Simulation summary

hexagonal La<sub>3</sub>RhIn<sub>3</sub>Ge<sub>2</sub> in P-62m, hexagonal / DFT-r2SCAN / G: 47.0 GPa / E-modulus: 116 GPa / Poisson's coefficient ν: 0.24 / mass density: 7.56 g/cc / bulk modulus B: 73.9 GPa / universal elastic anisotropy (A<sub>U</sub>): 0.27
trigonal NbV<sub>3</sub>C<sub>2</sub>P<sub>2</sub> in P3m1, trigonal / DFT-r2SCAN / G: 156 GPa / E-modulus: 384 GPa / Poisson's coefficient ν: 0.23 / mass density: 5.89 g/cc / bulk modulus B: 234 GPa / universal elastic anisotropy (A<sub>U</sub>): 0.33